DFT results

BaAu3Si in No. 160 by PET-MAD-S 1.6 (machine-learned potential) => relative energy E_rel (reference: I4mm structure) -1.06 meV/atom